r²SCAN+rVV10 gives atomic Cl adsorbed on GaAs(100)-(2×2), ending in As-S pairs (surface concentration 0.78E14 cm-2) (remark: not checked against measurements) an energy of adsorption, negative when adsorption is favorable of -2.23 eV and a binding energy relative to ½ Cl2 (negative = more stable than ½ Cl2) of -0.92 eV.
HSE06 on r²SCAN geometries gives a Zn atom (bonded to 4 O; 3.14 Å from the defect) at interstitial H (charge -1; as H on metal; nearest metals Zn at 1.6 Å, Zn at 1.7 Å, Ga at 3.0 Å, In at 3.1 Å and Zn at 3.1 Å) in InGaZnO4 in a low-density amorphous state at 5.24 g/cm³ (remark: such values missed their lab check; a learned potential made the glass; usually not the lowest form at this charge; includes a lasting rearrangement of the glass) a zinc-67 quadrupolar coupling C_Q of -17.1 MHz.
CCSD(T)//PBE0-D3(BJ) predicts that the gas-phase reaction MoCl3(NMe2)2 → MoCl3(NMe2) + NMe2 (remark: not checked against measurements) has a BDE at 298 K of 211.8 kJ/mol.
r²SCAN+rVV10 gives polar orthorhombic (Pca21) ZrO2 with Gd on 6.25% of the cation sites, Sc on 6.25% of the cation sites and compensating vacancies on 3.12% of the O sites (stress-free, one quasi-random Zr28Gd2Sc2O62 cell) (remark: not checked against measurements; a more distorted form of the stress-free polar phase is lower) a cell length a of 5.269 angstrom, a b lattice parameter of 5.078 angstrom and a c-axis length of 5.127 angstrom.
HSE06 on r²SCAN+rVV10 geometries gives substitutional nitrogen at the O site in the 180° polarization domain wall lying on (010) in Pca2_1 ZrO2 (DW: locally Pbca (tetragonal pattern inverted, polar layers in register), charge: -1, defect position in nonpolar parent cell: (0.25, 0.25, 0.25), site: 4-fold O, DW area per defect: 54 Å²) (remark: not checked against measurements; uncorrected for its images' field, which can attract the wall) an E_b to the domain wall (positive if attractive) of 0.023 eV and an absolute energy difference between the two domains of 0.001 eV.
r²SCAN ΔSCF on HSE06 geometries gives an O atom (bonded to 4 Hf at 2.11 to 2.59 Å; 4.5 Å from the defect's centre; 3.4 Å into the amorphous HfO2 from the interface) at an O vacancy (charge +1; spin moment 1 μB; 4.1 Å into the amorphous HfO2 from the interface) in a stack of amorphous HfO2 on amorphous Al2O3 (remark: atoms' shifts narrowly missed their lab check; one small model of the interface; the mean of any spin-split line; includes a wider rearrangement of the stack) an E_B(O 1s, with defect) − E_B(O 1s, same atom without defect) of 0.22 eV.
ωB97M-V//ωB97X-D3(BJ) gives the gas-phase dissociative electron attachment e⁻ + MoCp2(OH)2 → MoCp(OH)2 + Cp⁻ (remark: not checked against measurements; a ground state's spin is unsure) a 0 K thermochemical limit for the reaction of 0.54 eV.
r²SCAN gives an In atom (bonded to 5 O; 2.61 Å from the defect) at an O vacancy holding two H (charge +2; as one H on metal and a hydroxyl; the missing O was bonded to 1 In, 1 Ga and 2 Zn; nearest metals Zn at 1.7 Å, Ga at 2.0 Å, Zn at 2.1 Å, In at 3.0 Å and Ga at 3.4 Å) in amorphous In-Ga-Zn-O (In:Ga:Zn = 3:1:2) (remark: not checked against measurements; a learned potential made the glass; includes a lasting rearrangement of the glass; without the cell's charged background, about 0.2 eV higher per unit of positive charge; with the core hole its sign may differ) an initial-state indium 1s core-electron binding energy minus its mean value in the film without defects of -0.06 eV and a change in the atom's initial-state In 1s binding energy on introducing the defect of -0.29 eV.
ωB97M-V//ωB97X-D3(BJ) predicts that the gas-phase dissociation BMeI → BMe + I (remark: not checked against measurements) has a D_0 of 2.27 eV.
GGA-PBEsol predicts that rutile TiO2 with 1 Zn for Ti and 2 Sb for Ti in 8 formula units (lowest arrangement found, stress-free, space group Imm2, the ideal rutile cell's axes a ≤ b) (remark: not checked against measurements; the cell is polar, so this may be a frozen ferroelectric's response; its symmetry isn't settled; one mode may be slightly unstable; undoped rutile TiO2 comes out much too soft; includes local shifts around the defects) has a P_ion (formal charges) of 5.1 μC/cm².
HSE gives the Ti_Zr defect in monoclinic ZrO2 (minimum-energy configuration at every charge state) (remark: the supercell may bias an open shell's anisotropy; not checked against measurements) an ε(-1/-2) − E_VBM at ΔV/V = -1.5% (hydrostatic) of 5.259 eV, an ε(-1/-2) − E_VBM at ΔV/V = +1.5% (hydrostatic) of 5.092 eV, a CTL (-1/-2) referenced to the valence band edge, -2% in-plane biaxial strain on (001) of 5.434 eV, a CTL (-1/-2) referenced to the valence band edge, +2% in-plane biaxial strain on (001) of 4.957 eV, a (-1/-2) charge transition level above the VBM at -1% strain under uniaxial stress along [100] of 5.238 eV and a (-1/-2) charge transition level above the VBM at +1% strain under uniaxial stress along [100] of 5.106 eV.
PBE0-D3(BJ) gives the gas-phase reaction GeH2(AsH3) → GeH2 + AsH3 a Ge-As internuclear distance to the outgoing ligand in the undissociated reactant of 2.527 angstrom, a total WMBO to the leaving ligand of 0.75, a relaxed force constant of the dissociating bond of 78 N/m, a Q_Bader(L), L = leaving ligand, reactant geometry of 0.15 e and a vertical bond dissociation energy, electronic energy only of 95 kJ/mol.